Calculations on tmeda adsorbed on Al-terminated Ni2Al3(10-11) (tmeda: tetramethylethylenediamine) with r2SCAN+rVV10//rev-vdW-DF2 (remark: the same calculation in rev-vdW-DF2 missed its lab check on binding energies) yield a harmonic free energy of adsorption at 10 Pa (200 °C) of -0.21 eV, a harmonic free energy of adsorption at 10 Pa (300 °C) of 0.09 eV and a harmonic free energy of adsorption at 10 Pa (400 °C) of 0.39 eV. Calculations on AlH2(iPr-amd) adsorbed on Al/Cu-terminated η2-CuAl(001) (axes b < c < a) (iPr-amd: N,N'-diisopropylacetamidinate) with rev-vdW-DF2 (remark: this method missed its lab check on binding energies) yield a harmonic free energy of adsorption at 10 Pa (200 °C) of -0.59 eV, a harmonic free energy of adsorption at 10 Pa (300 °C) of -0.27 eV and a harmonic free energy of adsorption at 10 Pa (400 °C) of 0.05 eV.